Computed values

With r²SCAN+rVV10, we obtain for a surface Rh atom (bonded to 9 Rh, and to O of the adsorbate; level with the adsorbate-free surface's top heavy atom; one of 3 alike) beside the adsorbed product of the step Cu(acac)2 → Cu(acac)* + acac* on clean Rh(111) surface (coverage 1.01 per nm²) (remark: the product may have lower forms) a shortest bond length Rh-Rh of 2.59 Å, a longest bond length Rh-Rh of 2.76 Å and a bond length Rh-O (to the adsorbate) of 2.11 Å.